Simulation summary

## CO neutral loss (W(CO)5(PH3)⁻ → W(CO)4(PH3)⁻, gas phase)
ωB97M-V//ωB97X-D3(BJ) results
remark: not checked against measurements; the ion is at best metastable
E_diss at 0 K: 0.59 eV

## gallium mononitride, Si at the N position, spin-polarized, total moment 1 μB at charge state +2 and 2 μB at charge state +1, not the lowest-energy structure but a metastable one at charge state +1
DD-r²SCAN + one-dimensional multiphonon theory with HSE06 coupling results
remark: it has rearranged away from the named sites; one charge is never the lowest (negative U); the same atoms are lower as another defect; from an extrapolated curve; such values missed their lab check badly, and real capture can be far faster
electron capture cross-section σn at 300 K via direct multiphonon emission, defect charge q = +2 before capture: 4.3e-14 cm²

## zinc monoxide, As at the O position, charge 0, spin 1/2, about Cs symmetry, nucleus: Zn with 3 O at 1.95 to 1.97 Å and 1 As at 2.33 Å, 2.33 Å from the atom with the most spin
DD-PBE0 on HSE06 geometries results
remark: the isotropic part lacks core polarization
isotropic hyperfine coupling constant of ⁶⁷Zn: 9.00 MHz
⁶⁷Zn dipolar hyperfine coupling T (A∥ = a_iso + 2T): 4.31 MHz

## OH-terminated amorphous SiO2 (4.1 OH nm⁻²), reaction PhPO3H2 → C6H6O3P* + H* (by O-H scission, opening one of the surface's Si-O bonds; PhPO3H2 = phenylphosphonic acid), 1.45 nm² supercell, gas pressure 10 Pa
transition-state theory on r²SCAN+rVV10 results
remark: this method missed its lab check on sticking probabilities; one patch of a glass that a learned potential made; the slab has a lower form; with estimated vibrations
log10 of the attempt frequency for reaction from the adsorbed state in s⁻¹ at 250 °C: 12.4
common logarithm of the forward reaction rate coefficient (per second, from the adsorbed state) at 250 °C: 1.1